First-principles data

low-density amorphous structure of InGaZnO₄ at 4.75 grams per cubic centimetre, Zn atom (bonded to 4 O; 3.93 Å from the defect) at interstitial H (charge -1; as H on metal; nearest metals Ga at 1.6 Å, In at 2.6 Å, Zn at 2.7 Å, In at 3.4 Å and Ga at 3.6 Å) by HSE06 on r2SCAN geometries (remark: such values missed their lab check; a learned potential made the glass; usually not the lowest form at this charge; the sign means little, as η is near 1) → nuclear quadrupole coupling constant C_Q of ⁶⁷Zn -26.8 MHz